Calculations on Ir$_{2}$Rh$_{3}$Y$_{2}$B$_{4}$ [Fmmm, no. 69] with DFT (r2SCAN) yield an interband part of Im ε(ω) at a photon energy of 3 eV of 9.9 and an interband part of Im ε(ω) at a photon energy of 5 eV of 9.6.
With DFT (r2SCAN), we obtain for Zn$_{12}$CuMn$_{2}$ [Pmmm, no. 47] a mean Bader effective charge Q$_{B}$ of Mn of 0.47 e, a mean Bader effective charge Q$_{B}$ of Cu of -0.20 e and a mean Bader effective charge Q$_{B}$ of Zn of -0.06 e.
Calculations on rhodonite (manganese metasilicate) with r2SCAN+U yield a spontaneous magnetization of 0.20 T.
With DFT (r2SCAN), we obtain for AlAuCa$_{2}$ [Amm2, no. 38] a ħω_p (intraband, unscreened) of 4.78 eV, a smallest eigenvalue of the unscreened plasma frequency tensor of 3.27 eV, a position of the lowest plasmon resonance of 10.10 eV, a localized surface plasmon resonance quality factor −ε$_{1}$/ε$_{2}$ at 633 nm of 0.79, a solar absorptance at zero transmittance of 32 % and a visible light transmission (VLT) through a 10 nm film of 47 %.
With DFT (r2SCAN), we obtain for PdRhSrGe$_{2}$ [I$\bar{4}$m2, no. 119] a Fermi-level DOS projected onto Sr 4d orbitals (per eV per Sr atom) of 0.40, a Fermi-level DOS projected onto Rh 4d orbitals (per eV per Rh atom) of 0.93, a Fermi-level DOS projected onto Pd 4d orbitals (per eV per Pd atom) of 0.46, a Fermi-level DOS projected onto Ge 4s orbitals (per eV per Ge atom) of 0.037 and a Fermi-level DOS projected onto Ge 4p orbitals (per eV per Ge atom) of 0.48.
Calculations on Pt3Zn4 [R-3m] with DFT (r2SCAN) yield a Fermi-level DOS projected onto Pt 5d orbitals (per eV per Pt atom) of 0.23 and a Fermi-level DOS projected onto Zn 3d orbitals (per eV per Zn atom) of 0.012.
With DFT (r2SCAN), we obtain for BaMgSe$_{2}$O$_{8}$ [R$\bar{3}$, no. 148] a mean Bader effective charge Q$_{B}$ of Ba of 1.71 e, a mean Bader effective charge Q$_{B}$ of Mg of 1.79 e, a mean Bader effective charge Q$_{B}$ of Se of 2.97 e and a mean Bader effective charge Q$_{B}$ of O of -1.18 e.
Calculations on PtRhSr$_{6}$ [Amm2, no. 38] with r2SCAN+rVV10 yield a bulk modulus K of 22 GPa.
Calculations on C$_{22}$H$_{13}$BrO$_{3}$ [P$\bar{1}$, no. 2] with r2SCAN+rVV10 yield a splitting of the top two valence bands of 0.04 eV.
With r2SCAN+rVV10, we obtain for CrBaRbS$_{4}$ [P2$_{1}$/m, no. 11] a net spin moment of 0.1 Bohr magnetons per atom.
With DFT (r2SCAN), we obtain for Ca2Au2Sn [C2/c] a ħω_p (intraband, unscreened) of 2.89 eV, a smallest eigenvalue of the unscreened plasma frequency tensor of 2.22 eV, a position of the lowest plasmon resonance of 11.37 eV, a localized surface plasmon resonance quality factor −ε$_{1}$/ε$_{2}$ at 633 nm of 0.44, a solar absorptance at zero transmittance of 37 % and a visible light transmission (VLT) through a 10 nm film of 31 %.
Calculations on TiFe2Co [F-43m] with DFT (r2SCAN) yield a titanium 3d occupation number per atom of 3.0, an occupied Ti 3d band centre relative to E$_{F}$ of -2.35 eV, an iron 3d occupation number per atom of 6.8, an occupied Fe 3d band centre relative to E$_{F}$ of -2.45 eV, a cobalt 3d occupation number per atom of 7.8 and an occupied Co 3d band centre relative to E$_{F}$ of -2.52 eV.
With DFT (r2SCAN), we obtain for InAuPdHf [F$\bar{4}$3m, no. 216] an interband part of Im ε(ω) at a photon energy of 3 eV of 10 and an interband part of Im ε(ω) at a photon energy of 5 eV of 11.
Calculations on Sr$_{6}$P$_{3}$S [P2$_{1}$/c, no. 14] with r2SCAN+rVV10 yield a resistivity–mean free path product along the worst axis of 474 ×10⁻¹⁶ Ω m² and a charge-current spin polarization P$_{j}$ of 48 %.
Calculations on Ga$_{4}$Cu$_{3}$IrLa$_{2}$ [P$\bar{4}$m2, no. 115] with DFT (r2SCAN) yield a mean atomic volume of 18 Å3/atom.
With r2SCAN+rVV10, we obtain for C$_{12}$H$_{10}$CdN$_{2}$O$_{8}$ [P2/c, no. 13] an electron effective mass along c of 1.6 m0 and an electron effective mass along b of 3.9 m0.